- Hf₂ZnC in #194, Si incorporated on the C sublattice, substitution level 1/8: vdW-DF-cx mean density of states in a window of roughly ±0.4 eV centred on EF 0.619 states/eV per atom
- TiSn₃S₆Te₂ in #156, P incorporated on the S sublattice (site 3 of 6), substitution level 1/24: HSE06+D3(BJ) mean density of states in a window of roughly ±0.4 eV centred on EF 0.117 states/eV per atom
- Zr₅Ti₃N₄ in #25, neutral N-site vacancy (site 3 of 4), supercell of 36 atoms: r²SCAN mean density of states in a window of roughly ±0.4 eV centred on EF 0.571 states/eV per atom
- Zr₄NbN₅ in #166: HSE06 mean density of states in a window of roughly ±0.4 eV centred on EF 0.286 states/eV per atom
- Y₃Rh₂AgIn₃ in #189: WC mean density of states in a window of roughly ±0.4 eV centred on EF 0.609 states/eV per atom
- Nb₃ZnIn₂ in #123: MGGAC mean density of states in a window of roughly ±0.4 eV centred on EF 0.435 states/eV per atom
- PtGaSi in #129, neutral Si-site vacancy, supercell of 24 atoms: r²SCAN mean density of states in a window of roughly ±0.4 eV centred on EF 0.366 states/eV per atom
- SrPtCuZn in #160, neutral Zn-on-Pt antisite, supercell of 32 atoms: HSE06 mean density of states in a window of roughly ±0.4 eV centred on EF 0.328 states/eV per atom
- PdTe₂ in #164, W incorporated on the Pd sublattice, substitution level 1/9: PBEsol (remark: doubtful: a missing or small moment may come from starting with too little spin, or none) mean density of states in a window of roughly ±0.4 eV centred on EF 0.550 states/eV per atom
- CuIrCl6 in C2/m, neutral Ir vacancy, 32-atom cell: rVV10 mean density of states in a window of roughly ±0.4 eV centred on EF 0.869 states/eV per atom, spin polarization ratio near the Fermi energy -28.42 %, total spin moment per cell 6.297 μ_B, max. atomic spin moment ms 0.567 μ_B
- Ir2Rh3NiPt in P-1: LDA mean density of states in a window of roughly ±0.4 eV centred on EF 1.373 states/eV per atom
- AgAl₆ in #166, neutral Ag-on-Al antisite (site 1 of 3), supercell of 28 atoms: MS0 mean density of states in a window of roughly ±0.4 eV centred on EF 0.338 states/eV per atom